{"formula": "BeMg2SeTe2", "sg": "Imm2", "xc": "r2SCAN meta-GGA", "hole effective mass mh* harmonically averaged over directions [m_e]": 0.692}
{"formula": "C7H3F2As", "sg": "P21/m", "xc": "r2SCAN+D3(BJ)", "remark": "doubtful", "hole effective mass mh* harmonically averaged over directions [m_e]": 2.825}